Computed values

Compound; Space group; Case; Functional; Remark; Result; measured
GaInScN3; C2/m, #12; neutral vacant scandium site, 24-atom cell; TASK; -; "computed largest gap near EF 1.961 eV; computed highest occupied to lowest unoccupied eigenvalue gap 0.000 eV"; -
ZnHg2S2Se; Cm, #8; tellurium atom occupying a sulfur lattice site (site 4 of 4), 1 in 12; PBE0-1/3; -; "computed largest gap near EF 1.922 eV; computed highest occupied to lowest unoccupied eigenvalue gap 1.922 eV"; -
ordered Hf0.25Ti0.75O2; Cm, #8; neutral vacant oxygen site (site 5 of 8), 36-atom cell; evGW0@r2SCAN; -; computed largest gap near EF 2.132 eV; -
Ca4PBr5; C2/m, #12; germanium atom occupying a phosphorus lattice site, 1 in 4; DD-r2SCANH; -; "computed largest gap near EF 2.379 eV; computed highest occupied to lowest unoccupied eigenvalue gap 2.379 eV; cell spin magnetic moment 1 μB; maximum local spin moment 0.441 μB"; -
chalcopyrite MgGeP2; -; cadmium atom occupying a germanium lattice site, 1 in 8; GGA-PBEsol; -; "computed largest gap near EF 1.361 eV; computed highest occupied to lowest unoccupied eigenvalue gap 0.000 eV"; undoped MgGeP2 (sphalerite, F-43m): band gap = 2.0 eV
Al2Cu2S3Se; C2, #5; cobalt atom occupying a copper lattice site, 1 in 8; TASK; -; "computed largest gap near EF 1.264 eV; computed highest occupied to lowest unoccupied eigenvalue gap 1.264 eV"; -
Sn3BaS4; Pm, #6; -; HSE; -; "computed largest gap near EF 1.311 eV; computed highest occupied to lowest unoccupied eigenvalue gap 1.311 eV"; -
In2ZnGeO6; R3, #146; magnesium atom occupying an indium lattice site (site 1 of 2), 1 in 8; DSH; doubtful: the run may have ended in a false, metastable or unconverged electronic or spin state; "computed largest gap near EF 3.533 eV; computed highest occupied to lowest unoccupied eigenvalue gap 0.000 eV; maximum local spin moment 0.173 μB"; -
MgNi2O5; C2221; -; HSE; doubtful; computed largest gap near EF 1.086 eV; -
SnSi5C6; Cm; Ge substituting for Si (site 2 of 5), 1 in 15; mBJ; -; "computed largest gap near EF 2.885 eV; computed highest occupied to lowest unoccupied eigenvalue gap 2.885 eV"; -
VAlO4; P2/c, #13; -; HSE; -; "computed largest gap near EF 2.917 eV; computed highest occupied to lowest unoccupied eigenvalue gap 2.917 eV"; -
ordered Hg0.25Zn0.75S; R3m, #160; neutral zinc antisite on the mercury site (site 1 of 2), 48-atom cell; HSE; -; "computed largest gap near EF 1.669 eV; computed highest occupied to lowest unoccupied eigenvalue gap 1.669 eV"; -
GeSb4S7; P-3m1, #164; silver atom occupying a germanium lattice site, 1 in 4; HSE; -; "computed largest gap near EF 0.724 eV; computed highest occupied to lowest unoccupied eigenvalue gap 0.000 eV"; -
K2NiF4-type Ca2SiO4; -; hafnium atom occupying a calcium lattice site, 1 in 10; HSE; -; "computed largest gap near EF 4.579 eV; computed highest occupied to lowest unoccupied eigenvalue gap 1.540 eV"; -
stannite-type HgCu2SiTe4; -; arsenic atom occupying a copper lattice site, 1 in 8; HSE; -; "computed largest gap near EF 0.484 eV; computed highest occupied to lowest unoccupied eigenvalue gap 0.000 eV"; -
Ta2O5; Pmmn, #59; vanadium atom occupying a tantalum lattice site, 6.25% V; HISS+SOC; -; "computed largest gap near EF 4.008 eV; computed highest occupied to lowest unoccupied eigenvalue gap 4.008 eV"; undoped Ta2O5 (phase not stated): band gap = 4.1 eV (approximate value)